Simulation summary

In3AlN4 [#215] / SCAN+rVV10 / energy of mixing from AlN and InN in the F-43m structure 36.03 meV/atom